DFT results

Pt5B2 (space group C2/c), (0 0 1) face, slab thickness = 11.4 Å
functional: PBEsol
density of states within about 0.2 eV of the Fermi level: 0.463 states/eV per atom

TaPt (space group Pmma)
functional: r2SCAN+rVV10
density of states within about 0.2 eV of the Fermi level: 0.742 states/eV per atom
mean Fermi velocity: 4.241 10⁵ m/s

Ir2CoAl4 (space group R-3m)
functional: r2SCAN
density of states within about 0.2 eV of the Fermi level: 0.517 states/eV per atom

Cu2Al (space group P-3m1), (11-20) face, slab thickness = 8.2 Å
functional: r2SCAN
remark: doubtful
density of states within about 0.2 eV of the Fermi level: 0.376 states/eV per atom

SrCaNiZn (space group R3m)
functional: MS0
density of states within about 0.2 eV of the Fermi level: 0.617 states/eV per atom

Y3NiAl3Ge2 (space group P-62m)
functional: HSE12s
density of states within about 0.2 eV of the Fermi level: 0.410 states/eV per atom

W2TiSiC4 (space group P3m1)
functional: LDA
density of states within about 0.2 eV of the Fermi level: 0.480 states/eV per atom

RuAgCu2 (space group P3m1), (11-20) surface, 4.0 Å film
functional: BEEF-vdW
density of states within about 0.2 eV of the Fermi level: 0.668 states/eV per atom
spin polarisation near the Fermi level: 5.40 %
largest spin moment on one atom: 1.065 μB

La3NiSi3 (space group Imm2)
functional: LDA
density of states within about 0.2 eV of the Fermi level: 0.841 states/eV per atom

Mg2Pd5Al (space group Pbam), (1 0 0) face, slab thickness = 13.5 Å
functional: r2SCAN+SOC
density of states within about 0.2 eV of the Fermi level: 0.305 states/eV per atom

Y2ScZn (space group P4mm)
functional: WC
density of states within about 0.2 eV of the Fermi level: 1.273 states/eV per atom
mean Fermi velocity: 2.099 10⁵ m/s

Sc5GeTe4 (space group I4/m), (100) surface, 18.2 Å film
functional: r2SCAN+D3(BJ)-ATM+SOC
density of states within about 0.2 eV of the Fermi level: 0.548 states/eV per atom